Within r²SCAN, MgTi₂Sn in P4/mmm is found to have a field gradient Vzz (Mg) of -1.90 ×10²¹ V/m², a field gradient's asymmetry (Mg) of 0.15, a quadrupole coupling size (Mg) of 9.17 MHz, a highest NQR line (Mg) of 2.74 MHz, a field gradient Vzz (Ti) of -3.96 ×10²¹ V/m² and a field gradient's asymmetry (Ti) of 0.42. Within r2SCAN+U, Rb₂NaFeOF₅ in I4mm is found to have a field gradient Vzz (Rb) of -0.83 ×10²¹ V/m², a field gradient's asymmetry (Rb) of 0.16, a quadrupole coupling size (Rb) of 2.68 MHz, a highest NQR line (Rb) of 1.34 MHz, a field gradient Vzz (Na) of 0.43 ×10²¹ V/m² and a field gradient's asymmetry (Na) of 0.00. Within r2SCAN+rVV10, PaOSeI in R3m is found to have a field gradient Vzz (Pa) of 60.1 ×10²¹ V/m², a field gradient's asymmetry (Pa) of 0.00, a field gradient Vzz (O) of -2.73 ×10²¹ V/m², a field gradient's asymmetry (O) of 0.00, a quadrupole coupling size (O) of 1.69 MHz and a highest NQR line (O) of 0.507 MHz. CaLaMnMoO₆ in Pc was studied in r2SCAN+U, where its field gradient Vzz (Mo) equals 6.98 ×10²¹ V/m², its field gradient's asymmetry (Mo) equals 0.36, its quadrupole coupling size (Mo) equals 3.71 MHz and its highest NQR line (Mo) equals 1.09 MHz. Within r²SCAN, CuFe2Se4 in Fd-3m is found to have a field gradient Vzz (Se) of 2.93 ×10²¹ V/m² and a field gradient's asymmetry (Se) of 0.80. RbNa₂NiO₂ in I4/mmm was studied in r²SCAN, where its field gradient Vzz (O) equals -4.03 ×10²¹ V/m², its field gradient's asymmetry (O) equals 0.04, its quadrupole coupling size (O) equals 2.49 MHz and its highest NQR line (O) equals 0.748 MHz. Within r²SCAN, La₈PdAg₂ in C2/m is found to have a field gradient Vzz (Pd) of -2.59 ×10²¹ V/m², a field gradient's asymmetry (Pd) of 0.06, a quadrupole coupling size (Pd) of 41.3 MHz, a highest NQR line (Pd) of 12.4 MHz, a field gradient Vzz (Ag) of 9.15 ×10²¹ V/m² and a field gradient's asymmetry (Ag) of 0.43. La₂Ir₄SnSb₃ in P4̄m2 was studied in r²SCAN, where its field gradient Vzz (La) equals 4.50 ×10²¹ V/m², its field gradient's asymmetry (La) equals 0.54, its quadrupole coupling size (La) equals 22.4 MHz, its highest NQR line (La) equals 4.65 MHz, its field gradient Vzz (Sn) equals -11.4 ×10²¹ V/m² and its field gradient's asymmetry (Sn) equals 0.00.